Computed values

Crystal, Symmetry, Theory, Result
monoclinic TiMnTe4, No. 12, r2SCAN+rVV10, saturation magnetization 0.25 T; Fermi-level spin polarization 56 %
monoclinic La6PTe3S2, No. 12, r2SCAN+rVV10, distance between the nearest lanthanum and phosphorus atoms 2.93 Å; distance between the nearest lanthanum and sulfur atoms 2.95 Å; distance between the nearest lanthanum and tellurium atoms 3.26 Å
FeNi2ZnC, P4/mmm, DFT-r2SCAN, plasma frequency 2.67 eV; root-mean-square Fermi velocity 2.97 ×10⁵ m/s; ρ·λ 21.3 ×10⁻¹⁶ Ω m²; lowest free-carrier plasma energy 2.28 eV; maximum plasma frequency 3.33 eV; ρ × λ (best axis) 13.7 ×10⁻¹⁶ Ω m²
monoclinic Zr2Sc3MgN6, No. 12, DFT-r2SCAN, shear elastic modulus 165 GPa; Young's modulus 396 GPa; Poisson coefficient 0.20; calculated density 5.13 g/cm3; B 219 GPa; elastic anisotropy (universal index) 0.02
triclinic SnKF3, No. 2, DFT-r2SCAN, distance between the nearest tin and fluorine atoms 2.02 Å; distance between the nearest potassium and fluorine atoms 2.59 Å
monoclinic Ba4SbI3, No. 13, r2SCAN+rVV10, density of states at the Fermi level with spin-orbit coupling 0.49 per eV per atom
tetragonal IrRhFe6, No. 123, DFT-r2SCAN, saturation magnetization 2.21 T; Fermi-level spin polarization -25 %
tetragonal Ga2V2Zr, No. 139, DFT-r2SCAN, atomic volume 16.3 A^3/atom
La2MoO6, I41/acd, r2SCAN shifted to the HSE06 gap, ordinary-ray index of refraction at a wavelength of 589 nm 2.11; nc(589 nm) 2.19
rhombohedral Pd2RbSe3, No. 166, r2SCAN+rVV10, Bader partial charge averaged over Rb sites 0.81 e; Bader partial charge averaged over Pd sites 0.17 e; Bader partial charge averaged over Se sites -0.38 e
Mn3Cr9S16, R3m, DFT-r2SCAN, saturation magnetization 0.75 T; Fermi-level spin polarization 100 %
monoclinic In3Y2Si2, No. 12, DFT-r2SCAN, spectral reflectance R(λ) at 450 nm 60 %; spectral reflectance R(λ) at 550 nm 61 %; spectral reflectance R(λ) at 633 nm 61 %; spectral reflectance R(λ) at 650 nm 61 %
Gd3BS6, Cmc21, DFT-r2SCAN, atomic volume 22.1 A^3/atom
cubic Cu3LaO4, No. 223, DFT-r2SCAN, calculated density 6.89 g/cm3
triclinic VTi4, No. 2, DFT-r2SCAN, stiffness coefficient c24 7.4 GPa; stiffness coefficient c25 -15.9 GPa; stiffness coefficient c26 -4.0 GPa; stiffness coefficient c34 -7.4 GPa; stiffness coefficient c35 1.9 GPa; stiffness coefficient c36 15.0 GPa
CH6N8O5, P21/m, r2SCAN+rVV10, per-atom electron population of the occupied C(2p) states 1.7; C 2p-band center vs. VBM (occupied states) -5.88 eV; per-atom electron population of the occupied H(1s) states 0.4; H 1s-band center vs. VBM (occupied states) -6.79 eV; per-atom electron population of the occupied O(2p) states 4.5; O 2p-band center vs. VBM (occupied states) -2.69 eV
orthorhombic GaCa2Sr, No. 62, DFT-r2SCAN, saturation magnetization 0.078 T; Fermi-level spin polarization 89 %
hexagonal V4CP2, No. 189, DFT-r2SCAN, mean atoms-in-molecules (AIM) basin volume for V 9.2 Å3; mean atoms-in-molecules (AIM) basin volume for C 11.1 Å3; mean atoms-in-molecules (AIM) basin volume for P 16.9 Å3
La2YSnO, P4/mmm, DFT-r2SCAN, Bader partial charge averaged over La sites 1.11 e; Bader partial charge averaged over Y sites 1.34 e; Bader partial charge averaged over Sn sites -2.03 e; Bader partial charge averaged over O sites -1.53 e
C15H15BrN4, P21/m, r2SCAN+rVV10, mean atoms-in-molecules (AIM) basin volume for C 9.8 Å3; mean atoms-in-molecules (AIM) basin volume for H 6.1 Å3; mean atoms-in-molecules (AIM) basin volume for N 13.5 Å3; mean atoms-in-molecules (AIM) basin volume for Br 43.4 Å3
orthorhombic PmRbF4, No. 62, DFT-r2SCAN, atomic volume 15.8 A^3/atom
monoclinic TbVO8Se2, No. 11, DFT-r2SCAN, E(VB) − E(VB−1) 0.09 eV
tetragonal CuVNb6, No. 139, DFT-r2SCAN, B0 169 GPa
triclinic C38H18O12S2, No. 2, r2SCAN+rVV10, E(VB) − E(VB−1) 0.00 eV